First-principles data

An Y-on-Sm substitution (Y_{Sm}) in orthorhombic ClO3SeSm [Pnma, no. 62] (1 out of 4) was studied in DFT-HSE06, where its calculated energy separation between the highest filled and lowest empty states equals 3.767 eV, its total spin magnetic moment of the cell equals 15 μB and its highest spin magnetic moment among all atomic sites equals 4.872 μB. a tetragonal SbSc5Te4(100) slab [I4/m, no. 87] (9.2 Å thick film) was studied in r2SCAN+rVV10 (remark: doubtful: it includes the strain energy of another functional's geometry), where its surface energy σ equals 0.77 J/m^2. Within DFT-PBEsol, a double perovskite barium holmium niobate(110) slab (5.9 Å thick film) is found to have a net spin moment of 0.40 μB/atom. Within DFT-PBEsol, a neutral Pd-on-La antisite defect (Pd_{La}) in rhombohedral La2O6PdZn [R-3, no. 148] (30-atom host supercell) is found to have a total spin magnetic moment of the cell of 1 μB and a highest spin magnetic moment among all atomic sites of 0.472 μB. The (110) surface of ScAg8 [I4/mmm] (12.2 Å film) was studied in optB88-vdW, where its workfunction equals 4.40 eV. a cubic AuMoTi2(110) slab [Fm-3m, no. 225] (11.1 Å thick film) was studied in DFT-r2SCAN, where its density of states within about 0.2 eV of the Fermi energy equals 0.767 states/eV per atom. Within PET-OMat-S (machine-learned potential), a rhombohedral Rh4Ru(10-11) slab [R-3m, no. 166] (6.9 Å thick film) is found to have a surface energy σ of 2.47 J/m^2. Within DFT-HSE06, the neutral Ge vacancy (V_{Ge}) (next to 1 C) in monoclinic C3Ge4Si3 [Cm, no. 8] (relative to the pure elements, supercell of 30 atoms) (remark: doubtful: it includes the strain energy of another functional's geometry) is found to have an E_f of 0.69 eV. Within mBEEF, tetragonal InO4Pd2 [I41/a, no. 88] is found to have a density of states within about 0.4 eV of the Fermi energy of 0.203 states/eV per atom. orthorhombic Ga2NiY [Cmcm, no. 63] was studied in DFT-r2SCAN, where its enthalpy of formation equals -0.70 eV/atom. Within DFT-r2SCAN, a tetragonal MnSb2Sr(100) slab [P4/nmm, no. 129] (8.7 Å thick film) (remark: not the ground state; doubtful: it includes the strain energy of another functional's geometry) is found to have a surface energy σ of 0.75 J/m^2. InSbO3 [R3m] was studied in DFT-PBEsol, where its enthalpy of formation equals -1.41 eV/atom.